crystal & case & theory & remark & result \\
\hline
the reaction Mo(CH2CHCH2)(CO)* → Mo(CO)* + CH2CHCH2* on Mo(111) & - & harmonic transition-state theory on r2SCAN+rVV10//rev-vdW-DF2 & the same calculation in rev-vdW-DF2 missed its lab check on barriers; the saddle has no imaginary mode on a rigid slab; DFT didn't follow the whole path & log10 k$_{f}$(200 °C) in s⁻¹ 6.7; log10 k$_{f}$(300 °C) in s⁻¹ 7.8; log10 k$_{f}$(400 °C) in s⁻¹ 8.6; log10 of the reverse rate constant in s⁻¹ at 300 °C, per site at unit coverages 10.3 \\
dissociation of adsorbed SiI$_{2}$N(CH$_{3}$)$_{2}$ into adsorbed N(CH$_{3}$)$_{2}$ and SiI$_{2}$ on the Si-terminated NbSi$_{2}$(10-12) surface & - & harmonic transition-state theory on optB88-vdW//rev-vdW-DF2 & the same calculation in rev-vdW-DF2 missed its lab check on barriers & log10 k$_{f}$(200 °C) in s⁻¹ 7.8; log10 k$_{f}$(300 °C) in s⁻¹ 8.8; log10 k$_{f}$(400 °C) in s⁻¹ 9.4 \\
Br loss from SiBrCl$_{2}$* to give SiCl$_{2}$* and Br* on Si-terminated C49-TiSi$_{2}$(021) (a axis shortest, b axis longest) & - & harmonic transition-state theory on optB88-vdW//rev-vdW-DF2 & the same calculation in rev-vdW-DF2 missed its lab check on barriers & log10 k$_{f}$(200 °C) in s⁻¹ 7.6; log10 k$_{f}$(300 °C) in s⁻¹ 8.6; log10 k$_{f}$(400 °C) in s⁻¹ 9.3; log10 of the reverse rate constant in s⁻¹ at 300 °C, per site at unit coverages 3.3 \\
COH* → CO* + H* on the Ni/Si-terminated NiSi(010) surface (lattice parameters b < a < c) & - & harmonic transition-state theory on optB88-vdW//rev-vdW-DF2 & the same calculation in rev-vdW-DF2 missed its lab check on barriers & log10 k$_{f}$(200 °C) in s⁻¹ 8.7; log10 k$_{f}$(300 °C) in s⁻¹ 9.4; log10 k$_{f}$(400 °C) in s⁻¹ 9.8; log10 of the reverse rate constant in s⁻¹ at 300 °C, per site at unit coverages 0.9 \\
dissociation of adsorbed SiCl$_{3}$N(CH$_{3}$)$_{2}$ into adsorbed N(CH$_{3}$)$_{2}$ and SiCl$_{3}$ on the Si-terminated Mo$_{5}$Si$_{3}$(110) surface & - & harmonic transition-state theory on RPBE//rev-vdW-DF2 & only an estimate, as no saddle converged; further bonds break past the saddle; the reactant is unbound in this method, so this means little & log10 k$_{f}$(200 °C) in s⁻¹ 0.1; log10 k$_{f}$(300 °C) in s⁻¹ 2.1; log10 k$_{f}$(400 °C) in s⁻¹ 3.4 \\
loss of one O atom from adsorbed CO$_{2}$ to the Ir(111) surface, leaving CO* and O*, at an oxygen precoverage of 9.7 atoms per nm² & supercell area of 1.03 nm² & harmonic transition-state theory on rev-vdW-DF2 & this method missed its lab check on clean surfaces' barriers; the layer rearranges into a higher form than its reference, and a lower one may exist; the search may have missed a lower arrangement of the layer & log10 k$_{f}$(200 °C) in s⁻¹ -8.6; log10 k$_{f}$(300 °C) in s⁻¹ -5.3; log10 k$_{f}$(400 °C) in s⁻¹ -3.0; log10 of the reverse rate constant in s⁻¹ at 300 °C, per site at unit coverages 5.9; log10 of the reactive sticking coefficient at 300 °C, neglecting site blocking by the layer -17.5 \\
cleavage of chlorine from surface-bound SiCl$_{2}$, with SiCl and Cl both staying adsorbed, on NiSi$_{2}$(111) terminated by silicon & - & harmonic transition-state theory on optB88-vdW//rev-vdW-DF2 & the same calculation in rev-vdW-DF2 missed its lab check on barriers & log10 k$_{f}$(200 °C) in s⁻¹ 10.3; log10 k$_{f}$(300 °C) in s⁻¹ 10.7; log10 k$_{f}$(400 °C) in s⁻¹ 11.0; log10 of the reverse rate constant in s⁻¹ at 300 °C, per site at unit coverages 8.6; log10 of the reaction probability per gas-surface collision at 300 °C 0.0 \\
the reaction Ti(C2H5)(CH3)Cl2* → Ti(C2H4)(CH3)Cl2* + H* on Al-terminated Al3Ti(110) & - & harmonic transition-state theory on RPBE//rev-vdW-DF2 & further bonds break past the saddle & log10 k$_{f}$(200 °C) in s⁻¹ 3.6; log10 k$_{f}$(300 °C) in s⁻¹ 5.3; log10 k$_{f}$(400 °C) in s⁻¹ 6.5; log10 of the reverse rate constant in s⁻¹ at 300 °C, per site at unit coverages 9.0 \\